DFT results

crystal, system, functional, remark, result
gaseous SiMe3(OEt), name: ethoxytrimethylsilane, r2SCAN-D4//ωB97X-D3(BJ), not checked against measurements, first vertical ionization energy 9.13 eV; adiabatic ionization energy (AIE) 8.80 eV
gaseous HfOF2, name: difluorooxohafnium, ωB97M-V//ωB97X-D3(BJ), not checked against measurements, first vertical ionization energy 10.98 eV; adiabatic ionization energy (AIE) 10.18 eV; vertical electron affinity EA_v 1.80 eV; adiabatic electron affinity (AEA) 1.86 eV; negative-ion vertical detachment energy 2.01 eV
gaseous CuBr, name: copper monobromide, CCSD(T)//ωB97X-D3(BJ), "includes a large, rough spin-orbit shift", first vertical ionization energy 9.56 eV
gaseous Zn(iPr), name: isopropylzinc, B2GP-PLYP-D3(BJ)//ωB97X-D3(BJ), not checked against measurements, first vertical ionization energy 6.82 eV; adiabatic ionization energy (AIE) 6.70 eV; vertical electron affinity EA_v 0.66 eV; adiabatic electron affinity (AEA) 0.75 eV; negative-ion vertical detachment energy 0.79 eV
gaseous InBr3(C2H4), name: tribromo(ethylene)indium, B2GP-PLYP-D3(BJ)//ωB97X-D3(BJ), not checked against measurements, first vertical ionization energy 10.37 eV; adiabatic ionization energy (AIE) 9.52 eV; vertical electron affinity EA_v 0.73 eV; adiabatic electron affinity (AEA) 1.99 eV; negative-ion vertical detachment energy 3.18 eV
gaseous RhOF2, name: difluorooxorhodium, PBE0-D3(BJ)//ωB97X-D3(BJ), not checked against measurements, first vertical ionization energy 11.48 eV; vertical electron affinity EA_v 2.40 eV; adiabatic electron affinity (AEA) 3.10 eV
gaseous SF3Cl, name: chlorotrifluorosulfur, CCSD(T)//ωB97X-D3(BJ), not checked against measurements, first vertical ionization energy 12.24 eV; adiabatic ionisation energy (cation relaxes to weakly associated fragments) 10.31 eV; vertical electron affinity EA_v 0.43 eV; negative-ion vertical detachment energy 4.27 eV
gaseous C2F, name: fluoroethynyl radical, ωB97M-V//ωB97X-D3(BJ), not checked against measurements, first vertical ionization energy 11.39 eV; vertical electron affinity EA_v 2.96 eV; negative-ion vertical detachment energy 3.37 eV
gaseous La(iPr-fmd), "name: (N,N'-diisopropylformamidinato)lanthanum", PBE0-D3(BJ)//ωB97X-D3(BJ), not checked against measurements; a ground state's spin is unsure, first vertical ionization energy 4.42 eV; IP_ad (cation rearranges during geometry optimization) 4.37 eV; vertical electron affinity EA_v 0.38 eV; adiabatic electron affinity (AEA) 0.46 eV
gaseous InMe2(iPr), name: isopropyldimethylindium, r2SCAN-D4//ωB97X-D3(BJ), not checked against measurements, first vertical ionization energy 7.89 eV; adiabatic ionization energy (AIE) 6.94 eV; adiabatic electron affinity (AEA) 0.46 eV; negative-ion vertical detachment energy 1.09 eV
gaseous SiMe3(dmp), name: (3-dimethylaminopropyl)trimethylsilane, B2GP-PLYP-D3(BJ)//ωB97X-D3(BJ), not checked against measurements, first vertical ionization energy 8.17 eV; IP_ad (cation rearranges during geometry optimization) 7.17 eV
gaseous POF2, name: difluorooxophosphorus, PBE0-D3(BJ)//ωB97X-D3(BJ), not checked against measurements, first vertical ionization energy 11.54 eV; adiabatic ionization energy (AIE) 10.17 eV; vertical electron affinity EA_v 2.29 eV; adiabatic electron affinity (AEA) 3.12 eV; negative-ion vertical detachment energy 3.76 eV
gaseous InH2(AsH3), name: (arsine)dihydridoindium, PBE0-D3(BJ)//ωB97X-D3(BJ), not checked against measurements, first vertical ionization energy 6.73 eV; adiabatic ionization energy (AIE) 5.89 eV; vertical electron affinity EA_v 0.72 eV; adiabatic electron affinity (AEA) 1.28 eV; negative-ion vertical detachment energy 1.74 eV
gaseous MnI(CO)2, name: dicarbonyliodomanganese, PBE0-D3(BJ)//ωB97X-D3(BJ), not checked against measurements, first vertical ionization energy 7.56 eV; adiabatic ionization energy (AIE) 7.14 eV; adiabatic electron affinity (AEA) 1.88 eV
gaseous GaMe2(NEt2), name: (diethylamido)dimethylgallium, ωB97M-V//ωB97X-D3(BJ), -, first vertical ionization energy 7.72 eV
gaseous In(vinyl)3, name: trivinylindium, r2SCAN-D4//ωB97X-D3(BJ), not checked against measurements, first vertical ionization energy 8.71 eV; adiabatic ionization energy (AIE) 7.94 eV; vertical electron affinity EA_v 0.39 eV; adiabatic electron affinity (AEA) 0.71 eV; negative-ion vertical detachment energy 1.36 eV
gaseous RuO2H, name: hydridodioxoruthenium, r2SCAN-D4//ωB97X-D3(BJ), not checked against measurements, first vertical ionization energy 10.44 eV; IP_ad (cation rearranges during geometry optimization) 9.11 eV; vertical electron affinity EA_v 2.34 eV; adiabatic electron affinity (AEA) 2.66 eV; negative-ion vertical detachment energy 2.65 eV
gaseous CH, name: methylidyne, B2GP-PLYP-D3(BJ)//ωB97X-D3(BJ), not checked against measurements, first vertical ionization energy 10.78 eV; vertical electron affinity EA_v 1.18 eV; negative-ion vertical detachment energy 1.18 eV
gaseous TeMe(NHMe), name: methyl(methylamido)tellurium, r2SCAN-D4//ωB97X-D3(BJ), not checked against measurements, first vertical ionization energy 7.84 eV; adiabatic ionization energy (AIE) 7.14 eV
gaseous InMe2Cl, name: chlorodimethylindium, ωB97M-V//ωB97X-D3(BJ), not checked against measurements, first vertical ionization energy 9.80 eV; adiabatic ionization energy (AIE) 8.96 eV; adiabatic electron affinity (AEA) 0.82 eV; negative-ion vertical detachment energy 1.74 eV
gaseous SiH2(OSiMe3), name: dihydrido(trimethylsiloxo)silicon, r2SCAN-D4//ωB97X-D3(BJ), not checked against measurements, first vertical ionization energy 7.89 eV; adiabatic ionization energy (AIE) 6.83 eV; vertical electron affinity EA_v 0.44 eV; adiabatic electron affinity (AEA) 1.15 eV; negative-ion vertical detachment energy 1.90 eV
gaseous AlMe2(SMe), name: (methanethiolato)dimethylaluminium, r2SCAN-D4//ωB97X-D3(BJ), not checked against measurements, first vertical ionization energy 8.86 eV; adiabatic ionization energy (AIE) 8.44 eV; adiabatic electron affinity (AEA) 0.27 eV; negative-ion vertical detachment energy 1.10 eV
gaseous AlHCl, name: chlorohydridoaluminium, ωB97M-V//ωB97X-D3(BJ), not checked against measurements, first vertical ionization energy 8.18 eV; vertical electron affinity EA_v 1.20 eV; adiabatic electron affinity (AEA) 1.65 eV; negative-ion vertical detachment energy 1.97 eV
gaseous Ir(acac)(chd), "name: (acetylacetonato)(1,3-cyclohexadiene)iridium", PBE0-D3(BJ)//ωB97X-D3(BJ), not checked against measurements, first vertical ionization energy 6.97 eV; adiabatic ionization energy (AIE) 6.80 eV; adiabatic electron affinity (AEA) 0.20 eV; negative-ion vertical detachment energy 0.42 eV